First-principles data

Calculations on SiBr2_ads on molybdenum (111) with detailed balance with unit sticking on rev-vdW-DF2 (remark: this method missed its lab check on binding energies) yield a log10 of the rate constant for desorption in s⁻¹ at 200 °C of -21.8, a log10 of the rate constant for desorption in s⁻¹ at 300 °C of -15.1 and a log10 of the rate constant for desorption in s⁻¹ at 400 °C of -10.4.